Simulation summary

r2SCAN+rVV10 predicts that Y3MgIn4Te8 in R-3m has a N(E$_{F}$) of 0.21 per eV per atom.